* ZrTiCN (space group P4/mmm), +3% uniaxial strain along [100]: r²SCAN frequency of the lowest Γ-point optical mode (negative values denote imaginary frequencies) 205.3 cm⁻¹